{"formula": "RhCuTe4", "sg": "P2/m", "xc": "r2SCAN+rVV10", "formation energy of the most stable exchange antisite pair [eV]": 0.79}
{"formula": "Cu2ZnTiSe4", "sg": "Pmn21", "xc": "HSE06", "theoretical direct gap Eg^dir [eV]": 1.62, "theoretical fundamental gap including spin–orbit effects [eV]": 1.61}
{"formula": "Sc2MgSe4 spinel", "xc": "r2SCAN+rVV10", "ρ [g cm⁻³]": 4.14, "signed distance to the hull of all other phases (positive above) [meV per atom]": 0, "energy of cohesion [eV/atom]": 4.83}
{"formula": "Zr3Pr2O8Cl2", "sg": "Pbcn", "xc": "HSE06", "remark": "4f levels left out", "theoretical bandgap [eV]": 5.9}
{"formula": "NdAsO4", "sg": "I41/a", "xc": "a search for hops corrected in HSE06 (with a learned potential, which alone relaxed some or all structures)", "HSE06-calculated migration energy Em for 3D diffusion of H_i [eV]": 0.49}
{"formula": "NiGe", "sg": "P4/nmm", "xc": "PBEsol", "ρ [g cm⁻³]": 8.53, "signed distance to the hull of all other phases (positive above) [meV per atom]": 98, "total density of states (TDOS) at EF [per eV per atom]": 0.31}
{"formula": "TcBi24Sb7Se48", "sg": "Cm", "xc": "r2SCAN+rVV10", "cell volume per atom [Å³/atom]": 29}
{"formula": "Ca7Ta32VO88", "sg": "P312", "xc": "r2SCAN", "remark": "the magnetic order is undecided", "magnetic moment per atom [Bohr magnetons per atom]": 0.0}